First-principles data

a free-standing (-111) film of 6 cation layers cut from monoclinic (P21/c) Hf0.5Zr0.5O2, Hf and Zr in alternate planes, bare, doped with 1 Ge for Hf per 44 Å² cell, dopants in the outermost cation layer by PBEsol on r2SCAN+rVV10 geometries (remark: not checked against measurements) -> solution energy (taking up rutile GeO2 and giving off monoclinic HfO2) 0.480 eV per Ge, change on doping in the vacuum-level step (face near the dopants minus far face) -0.17 eV